DFT results

Ta4SiAs3 (Pmm2, orthorhombic) by r2SCAN+rVV10 → net magnetization 0.00 μ_B/atom
TiO(SeO3) (P21/c) by r2SCAN+rVV10 → net magnetization 0.00 μ_B/atom
BeTi2O3 (P-62m, hexagonal) by r2SCAN+U (remark: the magnetic order is undecided) → net magnetization 0.00 μ_B/atom
Ba2MgTaO6 (Fm-3m, cubic) by r2SCAN+rVV10 → net magnetization 0.10 μ_B/atom
BiSb3 (P2/m, monoclinic) by r²SCAN → net magnetization 0.00 μ_B/atom
RbBa2SiO4F (I4/mcm, tetragonal) by r²SCAN → net magnetization 0.00 μ_B/atom
Ca6Pd3RhO12 (P-1, triclinic) by r²SCAN (remark: the magnetic order is undecided) → net magnetization 0.05 μ_B/atom
(NO)2(B2F7)(BF4) (C2, monoclinic) by r2SCAN+rVV10 → net magnetization 0.00 μ_B/atom
Na2BiTi2TaO3F12 (Cc, monoclinic) by HSEsol → net magnetization 0.00 μ_B/atom
MgNiO2 (P4/mmm, tetragonal) by r2SCANh → net magnetization 0.00 μ_B/atom
W4Te2Se3S3 (R3m, rhombohedral) by r2SCAN+rVV10 → net magnetization 0.00 μ_B/atom
ThRu2P2 (Pnma, orthorhombic) by r²SCAN → net magnetization 0.00 μ_B/atom
LuSc7O4 (R3m) by r²SCAN → net magnetization 0.00 μ_B/atom
CaMgNi2H6 (Fm-3m) by GGA-PBEsol → net magnetization 0.00 μ_B/atom
Li4PdH4 (I4/m) by r²SCAN → net magnetization 0.00 μ_B/atom
Co2Ti10N5TeI2 (P-4m2, tetragonal) by r²SCAN (remark: the magnetic order is undecided) → net magnetization 0.06 μ_B/atom
Te2Se (C2, monoclinic) by r2SCAN+rVV10 → net magnetization 0.00 μ_B/atom
Y5Bi2O6F9 (C2) by r²SCAN → net magnetization 0.00 μ_B/atom
SbTe (Fm-3m, cubic) by r2SCAN+rVV10 → net magnetization 0.00 μ_B/atom
K2BaHgSb2 (Pmc2_1, orthorhombic) by r2SCAN+rVV10 → net magnetization 0.00 μ_B/atom
NaHg4 (I4/m, tetragonal) by r²SCAN → net magnetization 0.00 μ_B/atom
Pt2Ag4Zn (I4/mmm, tetragonal) by r²SCAN → net magnetization 0.00 μ_B/atom
antifluorite Mg2Sn (Fm-3m) by r²SCAN → net magnetization 0.00 μ_B/atom
Rb3KBa4Ti4Nb4O24 (Cm) by r²SCAN → net magnetization 0.00 μ_B/atom